First-principles data

rutile SnO2, niobium-zinc pair (Nb_Sn–Zn_Sn), minimum-energy configuration at every charge state
functional: HSEsol
remark: not checked against measurements
lowest principal elastic dipole moment at charge -1 and E_F = E_v (positive sign: defect expands the lattice): -3.3 eV
intermediate principal value of the elastic dipole tensor (positive = expansive) for charge state -1, Fermi level at the VBM: -2.2 eV
largest elastic dipole eigenvalue at charge -1, Fermi energy at the valence-band maximum (positive if the lattice expands): 2.2 eV

Si-O bond breaking by H2F3⁻ in the water-solvated Si(CH3)(OH)2-OSi(OH)3 cluster model of a low-permittivity organosilicate, associative attack at 1 molar etchant, with 3 more water molecules included explicitly
functional: LC-ωPBE-D3(BJ)/SMD//B3LYP-D4
remark: this method missed its lab check; the change with temperature is unreliable
log10 k (Eyring, per bond, k in s⁻¹, 80 °C, 1 M etchant): 1.1

GaAl3P4 in P-43m, carbon dopant on an aluminum site (C_Al), atomically ordered alloy
functional: r2SCAN
QTAIM charge of the C atom with the defect in the +1 charge state: -1.07 e
QTAIM charge of the C atom with the defect in the 0 charge state: -1.42 e
QTAIM charge of the C atom with the defect in the -1 charge state: -1.75 e

rearranged form of fluorinated α-Al2O3(1-102), with terminal F and bridging F, after replacing 3.3 O per nm² by 2 F each, 1.22 nm² surface cell
functional: r2SCAN+rVV10
remark: a rebuilt layer, which a real surface needn't reach; from a provisional projection
ICOHP(F-Al), mean for added F bonded to 2 Al: -5.21 eV
average covalent bond order ICOBI between F and Al for newly added F bonded to 2 Al: 0.37

a-In-Ga-O (cation ratio In:Ga = 1:5), O atom (bonded to 3 Ga; 2.87 Å from the defect) at an O vacancy (charge +2; the missing O was bonded to 3 Ga; nearest metals Ga at 2.2 Å, Ga at 2.6 Å, Ga at 2.9 Å, Ga at 3.1 Å and Ga at 3.1 Å)
functional: LAK on r2SCAN geometries
remark: such values missed their lab check; a learned potential made the glass
C_Q(¹⁷O): 4.61 MHz

amorphous In-Ga-Zn-O (In:Ga:Zn = 10:1:1), In atom (bonded to 5 O; to 6 O without the defect; 2.48 Å from the defect) at an O vacancy (charge +2; the missing O was bonded to 4 In; nearest metals In at 2.3 Å, In at 2.5 Å, In at 2.5 Å, In at 3.1 Å and In at 3.6 Å)
functional: HSE06 on r2SCAN geometries
remark: such values missed their lab check, which had only other elements; a learned potential made the glass
C_Q(¹¹⁵In): 386 MHz

bare AlN(10-10), reaction AlCl3(g) → AlCl2* + Cl* (dissociative adsorption; AlCl2 goes to the N atom and Cl to the Al atom) at two top atoms that face each other across a trough (bare Al and bare N), 1.23 nm² supercell
functional: HSE06-D3(BJ)//r2SCAN+rVV10
remark: its k-points omit Γ, so the gap may be too wide
calculated HOMO–LUMO gap of the thin slab before reaction (including surface states): 4.17 eV
slab HOMO energy vs. vacuum before reaction: -6.33 eV
pre-reaction slab LUMO (vs. vacuum): -2.16 eV
calculated band gap E_g of the thin slab with surface states at the transition-state geometry: 3.79 eV
calculated thin-slab band gap including surface states with the products adsorbed: 3.79 eV

InAl3P4 in P-43m, Ce on Al's site, an ordered alloy
functional: r2SCAN with HSE06 band edges
remark: not checked against measurements
maximum stable charge state, q_max: 1 e
lowest stable net charge: 0.00 e

amorphous In-Ga-Zn-O (In:Ga:Zn = 1:2:1), O atom (bonded to 1 In, 1 Ga and 1 Zn at 1.80 to 2.10 Å), quenched structure 5, no defects
functional: LAK on r2SCAN geometries
remark: such values missed their lab check; a learned potential made the glass
C_Q(¹⁷O): 4.30 MHz

SiH3(NiPr2)/r-TiO2(110) (clean), coverage 0.87 per nm², reacted: its Si on 1 O, rearranged, and in the adsorbate 1 Si-H bond opened and 1 N-H bond formed
functional: rev-vdW-DF2//r2SCAN+rVV10
remark: not checked against measurements; electrons probably enter the slab's conduction band, so it's sensitive to the cell and method; depends on the slab's thickness; other products may be lower
reactive adsorption energy relative to the gas-phase molecule (negative = exothermic): -2.09 eV

RuTi in Pm-3m, iridium dopant on a ruthenium site (Ir_Ru), Δμ_i ≤ 0 and vacancy E_f ≥ 0 as the only bounds on the rich limits, no limits from other compounds
functional: PBEsol on r2SCAN geometries
remark: not checked against measurements
Ir impurity formation energy in the Ru-rich limit, referenced to bulk Ir: -0.41 eV
Ir impurity formation energy in the Ti-rich limit, referenced to bulk Ir: -1.92 eV

vapor-phase oxidative addition (OA) step Pt(CH2CHCH2)2 + HBr → PtH(CH2CHCH2)2Br
functional: CCSD(T)//ωB97X-D3(BJ)
remark: the same calculation in ωB97M-V missed its lab check on transition metals' reaction enthalpies; the path may end in a higher isomer of the product
enthalpy of reaction at 298 K: -15.7 kJ mol⁻¹

half-monolayer (2×1) phase of O in triply coordinated sites on W(110), surface W atom (bonded to 2 O and 10 W, and to In of the adsorbate; 1.2 Å below the adsorbate-free surface's top heavy atom) beside the adsorbed product of the step InMe3 → InMe2* + Me*, surface coverage 0.88 nm⁻²
functional: r2SCAN on r2SCAN+rVV10 geometries
remark: the product may have lower forms
Bader atomic charge q(W) in the electronic ground state: 0.60 e
QTAIM charge of W in the presence of the core hole, including the hole's charge: 0.03 e

interstitial H atom in the vicinity of the a-La2O3/a-HfO2 interface, 5.2 Å from interface 1 in a-HfO2, bonded to 1 O for q = +1 and to 3 Hf for q = -1
functional: HSE06
remark: one site in one model; the H stays a proton, with its electrons on the stack's own atoms; this method missed its lab check
U_eff (q = 0): -3.57 eV

amorphous In-Ga-Zn-O (In:Ga:Zn = 2:3:1), Ga atom (with a share of the trapped electrons; neighbours O at 1.93, 1.95 and 1.99 Å; nearest metal Zn at 2.51 Å; 1.77 Å from the defect) at an O vacancy with one H 3.9 Å away (charge -1; as H on metal; the missing O was bonded to 1 In, 2 Ga and 1 Zn; the metals nearest to the vacant site are Zn at 1.5 Å, Ga at 1.8 Å, Ga at 2.1 Å, Zn at 2.6 Å and In at 3.6 Å)
functional: r2SCAN
remark: such values missed their lab check; a learned potential made the glass; metals trap two of the electrons, and in HSE06 such forms are almost never as stable as charge +1
quadrupole interaction constant C_Q of the ⁷¹Ga nucleus: -26.6 MHz
EFG asymmetry parameter η: 0.11

zinc-blende GaP in F-43m, cadmium-cadmium pair (Cd_Ga–Cd_Ga), minimum-energy configuration at every charge state
functional: HSE06
remark: not checked against measurements
variation in defect formation energy with Fermi level at the top of the valence band, charge state -1, isotropic volume change of -1.5%: 148 meV
variation in defect formation energy with Fermi level at the top of the valence band, charge state -1, isotropic volume change of +1.5%: -146 meV
formation energy shift for q = -1 at E_F = E_V under -2% in-plane biaxial strain on (001), energetically preferred orientation: 25 meV
formation energy shift for q = -1 at E_F = E_V under +2% in-plane biaxial strain on (001), energetically preferred orientation: -429 meV
E_form(ε = -1%) − E_form(ε = 0), uniaxial σ ∥ [110], q = -1, E_F = E_V, lowest-energy orientation: -78 meV
E_form(ε = +1%) − E_form(ε = 0), uniaxial σ ∥ [110], q = -1, E_F = E_V, lowest-energy orientation: -110 meV

diamond cubic Si in Fd-3m, Ga on Si's site next to interstitial Mn, net spin 5 μB at charge +1 and 4 μB at charge 0
functional: HSE06 + one-dimensional multiphonon theory
remark: the carrier changes its orbital on the way; from an extrapolated curve; other routes probably dominate; such values missed their lab check badly, and real capture can be far faster
σ_n (direct multiphonon, 300 K, q = +1): 1.7e-14 cm²
σ_n (direct multiphonon, 150 K, q = +1): 9e-15 cm²
σ_n (direct multiphonon, 450 K, q = +1): 2.5e-14 cm²
electron capture coefficient C_n at 300 K by direct multiphonon capture, initial charge state +1: 3.5e-07 cm³/s
local Arrhenius activation energy of the electron-capture cross-section σ_n at about 300 K, trap charge +1 before capture: 0.03 eV

rhombohedral LaAlO3 in R-3c, nitrogen-silicon pair (N_O–Si_Al), minimum-energy configuration at every charge state
functional: HSE06
remark: rough, as the host's stress is far from linear; not checked against measurements
variation in defect formation energy with Fermi level at the top of the valence band, charge state +4, isotropic volume change of -1.5%: 281 meV
variation in defect formation energy with Fermi level at the top of the valence band, charge state +4, isotropic volume change of +1.5%: -285 meV
strain-induced shift in formation energy under +2% in-plane biaxial strain on (001), q = +4, E_F = E_VBM: -276 meV
E_form(ε = -1%) − E_form(ε = 0), uniaxial σ ∥ [100], q = +4, E_F = E_V, lowest-energy orientation: 321 meV

bare β-Ga2O3(010), Cl atom (bonded to 2 Ga of the surface) of reacted BCl3 (split into BCl2 (on Ga and O) and Cl (on Ga)), coverage 0.73 per nm²
functional: HSE06 ΔSCF on r2SCAN+rVV10 geometries
remark: its lab check passed, but had no case like this; the surface is metastable, as it has a lower form; other products may be lower
E_B(Cl 2p3/2) (adsorbate-free surface E_vac = 0, calibrated to one experimental line): 205.20 eV

interstitial O atom in the vicinity of the a-Al2O3/a-InGaZn4O7 interface, 5.1 Å inside a-Al2O3 from interface 1, Al coordination number 3 (q = 0) and 3 (q = -2)
functional: HISS
remark: one site in one model; the defect moves or rebonds away from this site; not converged with the cell's size; the same calculation in HSE06 missed its lab check
U_eff (q = -1): -0.14 eV

c-BN, boron-on-nitrogen antisite (B_N), charge 0, spin 1, about Cs symmetry, nucleus: N with 4 B at 1.55 to 1.58 Å, 2.6 Å from the atom with the most spin, mean of 2 alike
functional: HSE06
remark: the ground state is unsure
smallest-magnitude principal value of the ¹⁴N hyperfine tensor: 2.38 MHz
¹⁴N principal hyperfine coupling constant (middle by magnitude): 2.61 MHz
largest-magnitude principal value of the ¹⁴N hyperfine tensor: 6.96 MHz
core spin-polarisation contribution to the ¹⁴N Fermi contact term: -1.25 MHz

gaseous WCl3(OH), name: trichloro(hydroxo)tungsten
functional: binary-encounter-Bethe (BEB) theory on G0W0 levels//ωB97X-D3(BJ)
remark: not checked against measurements
k_iz (Maxwellian, T_e = 2 eV): 5.2e-16 m³/s
k_iz (Maxwellian, T_e = 3 eV): 3.9e-15 m³/s
k_iz (Maxwellian, T_e = 5 eV): 2.5e-14 m³/s
k_iz (Maxwellian, T_e = 10 eV): 1.3e-13 m³/s

cuprite Cu2O, chlorine-zinc pair (Cl_O–Zn_Cu), minimum-energy configuration at every charge state
functional: HSE06
remark: not checked against measurements
ΔV_rel (q = +1, E_F = E_V): 21.5 Å^3
V_rel (q = +1, E_F = CBM): 25.3 Å^3

amorphous In-Ga-Zn-O (In:Ga:Zn = 3:1:2), In atom (bonded to 6 O; 2.83 Å from the defect) at interstitial H (charge -1; as H on metal; nearest metals Zn at 1.7 Å, In at 1.8 Å, In at 2.8 Å, In at 2.8 Å and Ga at 3.4 Å)
functional: LAK on r2SCAN geometries
remark: such values missed their lab check, which had only other elements; a learned potential made the glass; usually not the lowest form at this charge
C_Q(¹¹⁵In): -209 MHz